Computed values

| compound | space group | functional | remark | mean energy to give off all its H2 by the RPA [eV per molecule] |
|---|---|---|---|---|
| Cs3Mg2H7 | I4/mmm | the RPA on a reaction (on r2SCAN's orbitals, with some energies from r2SCAN) | from its rivals | 1.25 |
| Li2MnH4 | Cmmm | the RPA on a reaction (on r2SCAN's orbitals, with some energies from r2SCAN) | from its rivals | 0.89 |
| K2MgH4 | I4/mmm | the RPA on a reaction (on r2SCAN's orbitals) | - | 1.25 |